Cr2IrRh (space group #123) by PET-OMat-S (machine-learned potential) -> maximum phonon frequency at Γ (simulation cell) 245.9 cm⁻¹
Ba2SrCu6Ga3 (space group #12) by DFT-HSE06 -> maximum phonon frequency at Γ (simulation cell) 207.3 cm⁻¹
RbAgSe (space group P4/nmm) by DFT-PBEsol -> maximum phonon frequency at Γ (simulation cell) 141.9 cm⁻¹
Sn3Si6C (space group #8) by DFT-r2SCAN -> maximum phonon frequency at Γ (simulation cell) 565.0 cm⁻¹
anatase-type tin(IV) oxide by DFT-HSE06 -> maximum phonon frequency at Γ (simulation cell) 768.5 cm⁻¹
Hf2ZrGeO8 (space group #82) by DFT-r2SCAN -> maximum phonon frequency at Γ (simulation cell) 768.5 cm⁻¹, ΔH_mix relative to Zr3GeO8 (I-42m) and Hf3GeO8 (I-42m) -0.420 meV per atom
Mg3NbN3 (space group Cmcm) by DFT-PBEsol -> maximum phonon frequency at Γ (simulation cell) 823.3 cm⁻¹
Sc2AsPS8 (space group #1) by HSE06+D3(BJ) -> maximum phonon frequency at Γ (simulation cell) 620.0 cm⁻¹, ΔH_mix relative to ScPS4 (P-1) and ScAsS4 (P-1) 2.614 meV per atom
1T-hafnium(IV) selenide (space group #164) by r2SCAN+D3(BJ) -> maximum phonon frequency at Γ (simulation cell) 222.9 cm⁻¹
Rb4HI2Cl (space group Cmmm) by DFT-r2SCAN -> maximum phonon frequency at Γ (simulation cell) 580.2 cm⁻¹
Na2AlGaSe4 (space group #121) by WC -> maximum phonon frequency at Γ (simulation cell) 368.0 cm⁻¹
MgSnN2 (space group Pna21) by DFT-r2SCAN -> maximum phonon frequency at Γ (simulation cell) 671.1 cm⁻¹
ordered K1.25Li0.75O (space group #215) by DFT (LDA) -> maximum phonon frequency at Γ (simulation cell) 425.7 cm⁻¹
ZrTiPd2Si2 (space group P-4m2) by DFT-PBEsol -> maximum phonon frequency at Γ (simulation cell) 334.7 cm⁻¹
MgCdZnTe3 (space group #44) by DFT-r2SCAN -> maximum phonon frequency at Γ (simulation cell) 275.4 cm⁻¹
Cd3ZnTe2S2 (space group Pmm2) by DFT-HSE06 -> maximum phonon frequency at Γ (simulation cell) 274.5 cm⁻¹, ΔH_mix relative to Cd3ZnS4 (Pmm2) and Cd3ZnTe4 (Pmm2) 42.39 meV per atom
Mg3Zn3S2Se4 (space group Cm) by DFT-r2SCAN -> maximum phonon frequency at Γ (simulation cell) 362.5 cm⁻¹
K2ZrClI3Br2 (space group #8) by DFT-PBEsol -> maximum phonon frequency at Γ (simulation cell) 293.1 cm⁻¹
Ag2BrCl (space group Cmmm) by DFT-PBEsol -> maximum phonon frequency at Γ (simulation cell) 205.6 cm⁻¹, ΔH_mix relative to AgCl (P42/mnm) and AgBr (P42/mnm) 0.149 meV per atom
BaIn3Sb (space group #107) by PET-OMat-S (machine-learned potential) (remark: doubtful: it relaxed to a cell whose proportions differ from the given one's by over 8%) -> maximum phonon frequency at Γ (simulation cell) 128.3 cm⁻¹
ZnCd5O6 (space group R32) by PET-OMat-S (machine-learned potential) -> maximum phonon frequency at Γ (simulation cell) 465.9 cm⁻¹
Pd5Co (space group #123), in the unit cell of Rh5Co by PET-OMat-S (machine-learned potential) -> maximum phonon frequency at Γ (simulation cell) 279.1 cm⁻¹
KZnHgAlS4 (space group #5) by PET-MAD-S 1.6 (machine-learned potential) -> maximum phonon frequency at Γ (simulation cell) 462.4 cm⁻¹
Cs2CaTeS (space group #46) by PET-OMat-S (machine-learned potential) -> maximum phonon frequency at Γ (simulation cell) 275.1 cm⁻¹